ordered CuAs1.5P0.5 in P-1
functional: r²SCAN, of the electrons alone, at long wavelengths
index of refraction (n): 4.220
birefringence: 0.332

cubic CdSe in F-43m
functional: r²SCAN+D4
heat of formation: -0.75 eV per atom
experiment: CdSe (α, P63mc): formation enthalpy -136.6 kJ/mol (298.15 K, emf)